DFT results

At the r2SCAN+SOC level, Pd3Te3Se (Cm) shows a DOS near EF (about ±0.4 eV) of 0.499 states/eV per atom.
According to SevenNet-0 (machine-learned potential), the (110) facet of C2Hf3N3Zr2 (I4mm) (9.1 Å film) has a surface energy per unit area of 1.32 J/m^2.